DFT results

| Compound | Space group | Functional | Atomic volume [A^3/atom] |
|---|---|---|---|
| TiGe2O6 | No. 5 | PBEsol | 15.2 |
| wurtzite aluminum monophosphide | No. 186 | PBE | 20.9 |
| Mg4SnPbP4 | I-42m | PBE | 21.9 |
| Co2AgCu | Cm | EAM (force field) | 13.1 |
| lithium barium nitride (LiBa3N) | No. 194 | PBEsol | 38.8 |
| Zn2MgSi2GeP6 | No. 8 | PBEsol | 20.0 |
| NbTaCS | No. 44 | MACE-MPA-0 (machine-learned potential) | 13.6 |
| cadmium mercury telluride (CdHgTe2) | No. 115 | r2SCAN | 35.3 |